Computed values

When Ba2NiWO6 (R-3m, #166) is calculated with r2SCAN meta-GGA, the formation energy from the elements is -2.59 eV/atom. We ran r²SCAN+rVV10 on ordered Hf0.5Zr0.5Se2 (P2/m, #10) and found that its formation energy from the elements is -1.56 eV/atom. We ran r2SCAN meta-GGA on Mn2FeGe (F-43m) and found that its formation energy from the elements is -0.05 eV/atom. When LiMgPO4 (R3, #146) is calculated with r2SCAN meta-GGA, the formation energy from the elements is -2.74 eV/atom.